Computed values

HSE06 gives a cobalt atom occupying a zirconium lattice site (Co<sub>Zr</sub>) in baddeleyite (zirconium(IV) oxide) (charge -2, spin 3/2, about C1 symmetry, nucleus: Zr with 7 O at 1.97 to 2.34 Å, 3.85 Å from the atom with the most spin) (remark: hardly checked against measurements for such a metal; the isotropic part lacks core polarization) a b(⁹¹Zr) (axial hf coupling, A∥ = a + 2b) of -0.25 MHz.
PBEsol on HSE06 geometries predicts that N on O's site next to Sr on Hf's site in HfZrO4 in Pc (polar orthorhombic phase, Hf and Zr in alternate (001) planes, charge +2, spin 1/2, on the O site with 2 Hf and 1 Zr at a mean 2.11 Å, about C1 symmetry, nucleus: Zr with 6 O at 1.99 to 2.48 Å and 1 N at 2.23 Å, 2.23 Å from the atom with the most spin) (remark: the isotropic part lacks core polarization) has a b(⁹¹Zr) (axial hf coupling, A∥ = a + 2b) of -6.03 MHz.